Simulation summary

Task: estimate the CAM-B3LYP result for RbCdCl₂Br [No. 123].
Answer: bulk modulus 33 GPa

Q: What does DFT (PBEsol) give for Co₄PtPdNi₂ [No. 65] (at 10 GPa)?
A: The bulk modulus is 280 GPa.

Q: What does r2SCAN meta-GGA give for Y₃ScGa₄O₁₂ [No. 6]?
A: The bulk modulus is 202 GPa.

Task: estimate the PET-OMAD-S (machine-learned potential) result for Cu2Ga4AsPSe4 [C222].
Answer: bulk modulus 69 GPa

Q: What does DFT (PBEsol) give for KPbTa2O6 [Fm-3m]?
A: The bulk modulus is 206 GPa.

Task: estimate the AM05 result for MgAsF₅ [No. 71] (remark: doubtful: the cell is unstable against strain in DFT).
Answer: bulk modulus 60 GPa

Q: What does rev-vdW-DF2 give for SbI₂ [No. 12]?
A: The bulk modulus is 14 GPa.

Q: What does r2SCAN meta-GGA give for Au₃Cu₃Ga₂ [No. 47]?
A: The bulk modulus is 143 GPa.

Task: estimate the MACE-MPA-0 (machine-learned potential) result for Pt5Zn3 [Cmmm].
Answer: bulk modulus 187 GPa

Q: What does PET-OMAD-S (machine-learned potential) give for MgYAu2 [Amm2]?
A: The bulk modulus is 79 GPa.

Task: estimate the r2SCAN meta-GGA result for Sr₄AuIn₃ [No. 25].
Answer: bulk modulus 30 GPa

Q: What does HSE06 hybrid DFT give for BiOF [No. 166]?
A: The bulk modulus is 61 GPa.